Simulation summary

With r2SCAN meta-GGA, we obtain for YCu6Sb (#123) a calculated energy band gap of 0.0 eV.
Calculations on ScInN2 (#141) (P = 2.5 GPa) with HSE06 hybrid DFT yield a calculated energy band gap of 2.5 eV.
Calculations on In4Ga3P3As4 (#160) (-1.5% axial strain in the [0001] direction) with PBE0 yield a calculated energy band gap of 1.4 eV.
With optB86b-vdW+SOC, we obtain for MnCoTe (F-43m) a calculated energy band gap of 0.0 eV.
As measured, unstrained Ir (fcc, Fm-3m) has a band gap of 0 eV (a metal, no gap). With MGGAC, we obtain for Ir (iridium) (-2.25% uniaxial deformation along [111], cell otherwise fixed) a calculated energy band gap of 0.0 eV.
With DFT-LDA, we obtain for AuO (#88) a calculated energy band gap of 0.3 eV.
Calculations on HgZn4Se2Te3 (#160) (+2.4% axial strain in the [11-20] direction) with HSE06 hybrid DFT yield a calculated energy band gap of 0.6 eV.
Calculations on CsLaIn2I6 (R3) (+1.6% biaxial strain in the (0001) plane, other dimensions held) with HSE06 hybrid DFT yield a calculated energy band gap of 3.2 eV.
With r2SCAN+SOC, we obtain for Mg3CuS3Se (#8) a calculated energy band gap of 0.0 eV.
With evGW0@r2SCAN, we obtain for Al6Si5 (#167) (constrained to the Al6Ge5 lattice) a calculated energy band gap of 0.8 eV.
Calculations on Ga4NAs2Sb (#121) (P = 0.5 GPa) with B1WC yield a calculated energy band gap of 1.3 eV.
With BEEF-vdW, we obtain for V6Mo3Al2Zn (Immm) a calculated energy band gap of 0.0 eV.
With AM05, we obtain for Nb2W3Ta4 (P-3m1) a calculated energy band gap of 0.0 eV.
Calculations on SnGeSi4 (#44) (P = 2 GPa) with M05-2X yield a calculated energy band gap of 2.6 eV.
With HISS, we obtain for HfWCS (P-6m2) a calculated energy band gap of 0.0 eV.
With HSE06 hybrid DFT, we obtain for YLu3Co4C4 (#121) a calculated energy band gap of 0.0 eV.
Calculations on Al4PSb3 (P-4m2) (on the lattice of Ga4PSb3) with HSE06 hybrid DFT yield a calculated energy band gap of 1.5 eV.
With HSE06 hybrid DFT, we obtain for L12 TiPt3 (#221) a calculated energy band gap of 0.0 eV.
Calculations on PdSeO4 (palladium selenate) (#15) with EV93 yield a calculated energy band gap of 1.5 eV.
Calculations on SrHSBr (P63mc) with MN15 yield a calculated energy band gap of 6.1 eV.
With HSE06 hybrid DFT, we obtain for InAl2PAs2 (#119) (P = 1 GPa) a calculated energy band gap of 2.0 eV.
Experimentally, unstrained SiO2 (quartz, P3121) has a band gap of 9.0 eV (approximate). Calculations on low cristobalite (silica) (under biaxial strain of -0.5% in the (001) plane) with DFT-LDA yield a calculated energy band gap of 5.5 eV.
With DD-RSH-CAM, we obtain for SrThBr6 (#12) (constrained to the CaThBr6 lattice) a calculated energy band gap of 6.2 eV.
With WC, we obtain for ZrIrP (#189) a calculated energy band gap of 0.0 eV.
With DSH, we obtain for HfPb2GeO8 (#35) (constrained to the HfSn2GeO8 lattice) a calculated energy band gap of 3.6 eV.
With GGA-PBEsol, we obtain for WZnAl2 (#119) a calculated energy band gap of 0.0 eV.
Calculations on Na2ZrF6 (sodium hexafluorozirconate) (#162) with LDA (VWN) yield a calculated energy band gap of 7.0 eV.
Calculations on half-Heusler TiPdSn (#216) with GGA-PBEsol yield a calculated energy band gap of 0.5 eV.
Calculations on MnGa (#198) (P = 10 GPa) with HSE06 hybrid DFT yield a calculated energy band gap of 0.0 eV.
Calculations on Cd4LaY (F-43m) with HSE06 hybrid DFT yield a calculated energy band gap of 0.0 eV.
Calculations on GaVO4 (gallium vanadate) (#63) with DD-RSH-CAM yield a calculated energy band gap of 6.4 eV.
Calculations on Rb3RhH6 (#225) (-0.8% axial strain in the [110] direction) with GGA-PBEsol yield a calculated energy band gap of 3.0 eV.